DFT results

| formula | space group | system | functional | result |
|---|---|---|---|---|
| Ir2KGe2 | I4/mmm | - | r²SCAN | B_0 54 GPa |
| Fe6MgGe6 | P6/mmm | (20-21) facet | r²SCAN | surface energy σ 1.37 J/m2 |